{"formula": "wurtzite MgS", "xc": "GLLB-SC", "mean electron mass [electron masses]": 0.31}
{"formula": "KNaIn2As2", "sg": "P21/m", "case": "2 + 2 superlattice", "xc": "MS0", "mean electron mass [electron masses]": 0.14}
{"formula": "CuCNSe", "sg": "R3m", "xc": "r²SCAN", "mean electron mass [electron masses]": 0.54}
{"formula": "Cd4Mg2S4SeTe", "sg": "Cm", "xc": "PBEsol", "mean electron mass [electron masses]": 0.14}
{"formula": "CdHgS2", "sg": "R3m", "xc": "r²SCAN", "mean electron mass [electron masses]": 0.06}
{"formula": "Si3Sn", "sg": "I-42d", "xc": "PBEsol", "mean electron mass [electron masses]": 0.25}
{"formula": "FrKAgAuTe2", "sg": "P-3m1", "case": "2 + 2 superlattice", "xc": "HSE06", "remark": "doubtful: the gap is so narrow that the bands may be inverted", "mean electron mass [electron masses]": 0.02}
{"formula": "InHSe", "sg": "P-1", "xc": "LDA", "mean electron mass [electron masses]": 0.21}
{"formula": "ZnCdTaN3", "sg": "Cm", "case": "1 + 1 superlattice", "xc": "r²SCAN", "mean electron mass [electron masses]": 0.59}
{"formula": "delafossite AgInO2", "xc": "r²SCAN", "mean electron mass [electron masses]": 0.31}
{"formula": "SSeZr", "sg": "R-3m", "case": "(2,2) superlattice", "xc": "rev-vdW-DF2", "mean electron mass [electron masses]": 0.46}
{"formula": "AsPSnZn", "sg": "I212121", "case": "(1,1) superlattice", "xc": "GLLB-SC", "mean electron mass [electron masses]": 0.05}